DFT results

Formula, Symmetry, Case, Method, Remark, Result
beta-Ga2O3, #12, "Cu in an interstitial position, q = +1", r2SCAN, -, distance from Cu to O (the 2 nearest O) 1.80 Å; stretching force constant between Cu and O (the 2 nearest O) 18.1 eV/Å²; distance from Cu to Ga (the 2 nearest Ga) 2.43 Å; stretching force constant between Cu and Ga (the 2 nearest Ga) 3.9 eV/Å²
"AlN (wurtzite), Y content 16.7% of cation sites", -, "(0001)-oriented film at -2% biaxial strain, single Al40Y8N48 special quasirandom structure, monodomain", r²SCAN+rVV10, not checked against measurements, "piezoelectric constant e33 1.37 C/m²; piezoelectric constant e31 -0.82 C/m²; piezoelectric constant e15 -0.57 C/m²; piezoelectric constant e31,f of a clamped film -1.34 C/m²"
the gas-phase dissociation RhCl(CO) → Rh(CO) + Cl, -, -, r²SCAN-D4//ωB97X-D3(BJ), not checked against measurements; a ground state's spin is unsure, bond dissociation energy at 0 K 3.53 eV
thermal atomic layer deposition of molybdenum on Mo(110) from sequential pulses of bis(toluene)molybdenum and HCOOH, -, "doses: 10 Pa for 2 s then 100 Pa for 10 s, with 5 s purges", a mean-field microkinetic model on r²SCAN+rVV10//rev-vdW-DF2 (worse than guessing on published processes), "this model missed its lab check; the model has no sink for the precursor's carbon, so any that stays limits growth; saturation is unsure, as dense layers rebuild the surface; self-limited growth, with solid MoO2 favoured", net Mo growth per cycle (400 °C) 1.1 atoms/nm²
fully CH3-passivated Si(111) (one group on each first-layer atom), -, "band of the rock of CH3 bonded to Si (18 modes per cell), 1.2 nm² supercell", r²SCAN+rVV10, -, harmonic wavenumber of the band's lowest mode 758 cm-1; harmonic wavenumber of the band's highest mode 782 cm-1
ordered Hf0.5Zr0.5O2, #7, "H in an interstitial position next to the O self-interstitial, polar orthorhombic phase, Hf and Zr in alternate (001) planes, charge 0, spin 1/2, about C1 symmetry, nucleus: Hf with 8 O at 2.10 to 2.64 Å, 2.13 Å from the atom with the most spin", PBEsol on HSE06 geometries, this charge is never the stable one; the isotropic part lacks core polarization, isotropic ¹⁷⁷Hf hyperfine coupling a -10.6 MHz; axial ¹⁷⁷Hf hyperfine coupling b (A∥ = a + 2b) 0.60 MHz
Pd2Si, #189, "F in an interstitial position, most stable position, F coordination: 1 Si", r2SCAN, -, vibrational energy ħω of F in the fixed host (lowest of three modes) 23 meV; vibrational energy ħω of F in the fixed host (middle of three modes) 23 meV; vibrational energy ħω of F in the fixed host (highest of three modes) 59 meV
polar Pca2₁ HfO2 containing Sr on 3.12% of cation sites together with compensating O-site vacancies on 1.56% of O sites, -, "(001)-oriented film at -2% epitaxial strain, biaxial, one Hf31SrO63 special quasirandom structure, uniform switching through the t-phase", PBEsol, the same calculation in r2SCAN+rVV10 missed its lab check; the tetragonal structure is distorted; real films switch at far lower fields, intrinsic coercive field from the path's steepest slope (forward) 19.3 MV/cm; intrinsic coercive field from the path's steepest slope (backward) 10.0 MV/cm
SrAu2, #74, "structure optimized with r2SCAN, axes chosen so that c > b > a", LAK + Boltzmann transport with a constant mean free path, not checked against measurements, "transverse orbital magnetoresistance Δρ/ρ (averaged over three axes, with field times mean free path at 100 T nm) 2.1 %; transverse orbital magnetoresistance Δρ/ρ (averaged over three axes, with field times mean free path at 1000 T nm) 47 %; longitudinal orbital magnetoresistance Δρ/ρ (averaged over three axes, with field times mean free path at 100 T nm) 0.97 %; longitudinal orbital magnetoresistance Δρ/ρ (averaged over three axes, with field times mean free path at 1000 T nm) 15 %"
2H-WSe2 (P63/mmc) with Nb on 2% of the W sites (3.2×10²⁰ cm⁻³), -, "bulk layered crystal, periodic array of neutral dopants, at the undoped r2SCAN+rVV10 lattice, no spin-orbit coupling", r²SCAN on r²SCAN+rVV10 geometries, the same calculation in HSE06 missed its lab check, optical effective mass (undoped host with as many holes in rigid bands) 0.855 m_e; unscreened plasma energy (undoped host with as many holes in rigid bands) 0.721 eV
AlCpCl adsorbed on Al/Ir-terminated IrAl(110), -, -, rev-vdW-DF2, -, net Bader charge on the adsorbate 0.28 e; work function change on adsorption (one adsorbate per 1.02 nm²) -0.34 eV; highest harmonic wavenumber of the adsorbate 3073 cm-1
amorphous InGaZnO4 with 6.9 OH per nm², -, "surface O atom (bonded to 2 Zn, and to Al of the adsorbate; 0.2 Å below the adsorbate-free surface's top heavy atom) beside the adsorbed product of the step O-AlCl2* + H2O → O-AlCl(OH)* + HCl (earlier: AlCl3 monomer binds at O-H and loses Cl as HCl), coverage 0.86 per nm²", r²SCAN ΔSCF on r²SCAN+rVV10 geometries, "its lab check passed, but had no case like this; one small patch, and a learned potential made the glass; the surface is metastable, as it has a lower form; the product may have lower forms", "core-level O 1s binding energy (from the vacuum level of the adsorbate-free surface, calibrated to one measured line) 534.78 eV; core-level O 1s binding-energy shift (relative to the substrate's own line) 0.24 eV; initial-state part of the O 1s shift (relative to the substrate's own line) -0.51 eV; final-state (screening) part of the O 1s shift (relative to the substrate's own line) 0.75 eV"